| crystal | case | method | remark | result |
|---|---|---|---|---|
| hydroxylated monoclinic-HfO2(001) slab with 7.6 nm⁻² bridging OH | recoil ejection of H from the surface, PKA: outermost H with 1 H–O bond to the surface, direction: outward normal, cell: 1.06 nm², temperature: 0 K | r2SCAN molecular dynamics | not checked against measurements | estimated outward translational energy of the desorbed H atom after a recoil of 6.641 eV 0.48 eV; estimated outward translational energy of the desorbed H atom after a recoil of 7.462 eV 1.61 eV |
| pristine Si(100) in the p(2×2) buckled-dimer reconstruction after an uptake of 1.7 HBr nm⁻² | recoil ejection of H from the surface, H atom 0.64 Å below the topmost atom, with 1 H-Si bond to the surface, recoil along the outward surface normal, 1.18 nm² cell, 0 K | r2SCAN molecular dynamics | not checked against measurements | estimated outward translational energy of the desorbed H atom after a recoil of 3.7 eV 0.09 eV; estimated outward translational energy of the desorbed H atom after a recoil of 5.201 eV 1.64 eV |
| non-crystalline SiO2 with OH, rearranged, then with added HCl at an areal density of 0.7 nm⁻² | recoil ejection of H from the surface, kick along the outward normal to the H atom and not to its ligands, which has 1 H-Cl bond to the surface or its ligands and lies 0.71 Å below the highest atom, 1.45 nm² cell at 0 K | r2SCAN molecular dynamics | not checked against measurements; a learned potential made the glass | estimated outward translational energy of the desorbed H atom after a recoil of 6.091 eV 0.06 eV; estimated outward translational energy of the desorbed H atom after a recoil of 6.912 eV 1.25 eV |